formula; symmetry; functional; spin-wave velocity along the fastest direction [km/s]
CsCa2Cr2H11; I4/mmm; r2SCAN meta-GGA; 11